DFT results

r2SCAN+rVV10 run on Ti2Ag5 (I4/mmm), (110) facet, 6.1 Å film finished: work function = 4.18 eV
HSE06 run on TaW (Fd-3m), (110) facet, 4.5 Å film (remark: doubtful) finished: work function = 4.69 eV
GGA-PBEsol run on Ti2Co2NiSi4 (P-3m1), (11-20) facet, 5.7 Å film finished: work function = 4.37 eV
r²SCAN run on Ba3Al2Sn2 (Immm), (100) facet, 6.9 Å film finished: work function = 2.66 eV
BLYP run on FeIr2Pt (I-4m2), (100) facet, 5.7 Å film finished: work function = 4.73 eV
r2SCAN+SOC run on AgInSn3 (C2/m), (110) facet, 12.7 Å film finished: work function = 4.21 eV
HISS run on NbCuTe2 (P21/m), (001) surface, 20.6 Å film finished: work function = 4.41 eV
GGA-PBEsol run on TaWN (P3m1), (11-20) facet, 4.6 Å film finished: work function = 3.87 eV
r2SCAN+D3(BJ)-ATM run on TiBi2 (Fddd), (010) facet, 5.1 Å film finished: work function = 4.11 eV
HSE03 run on PdPtGe (P63mc), (10-10) facet, 14.2 Å film finished: work function = 4.69 eV
GGA-PBEsol run on Fe3PtNi2 (Cmmm), (100) facet, 3.6 Å film finished: work function = 4.84 eV
r2SCAN+rVV10 run on Ni2AuSn4 (R-3m), (11-20) surface, 8.4 Å film finished: work function = 4.67 eV
r2SCAN+D3(BJ) run on MgSc3In2 (P-3m1), (10-10) facet, 4.3 Å film finished: work function = 3.66 eV
GGA-PBEsol run on Sr3In4Al2 (C2/m), (010) facet, 7.3 Å film finished: work function = 3.61 eV
LDA run on PdCuZnAl, thin (110)-oriented layer, about 11 Å thick, with Sn for the outermost Al finished: work function = 4.59 eV
r²SCAN run on RuCo2GeSi2 (P4mm), (110) facet, 6.1 Å film (remark: doubtful) finished: work function = 4.79 eV
GGA-PBEsol run on Ra2PdO3 (Immm), (001) facet, 13.5 Å film finished: work function = 2.05 eV
r²SCAN run on RhCu4Al5 (P4/m), (101) surface, 10.9 Å film finished: work function = 4.43 eV
LDA run on CaCoSi (P4/nmm), (100) surface, 5.8 Å film finished: work function = 2.95 eV
HSE12 run on MgPt5Pd2 (I4/mmm), (100) facet, 9.7 Å film finished: work function = 5.20 eV
r2SCAN+rVV10 run on Ti3MoCo2Si3 (Amm2), (010) surface, 21.5 Å film finished: work function = 4.18 eV
r2SCAN+rVV10 run on Ge2Sb4STe7 (Pm), 2D sheet, 2 layers (remark: doubtful) finished: work function = 5.64 eV
HISS run on Ba2TaO4 (I4/mmm), (001) facet, 6.6 Å film finished: work function = 2.53 eV
HSE06 run on Sr2LaF8 (Immm), (001) surface, 12.1 Å film finished: work function = 7.39 eV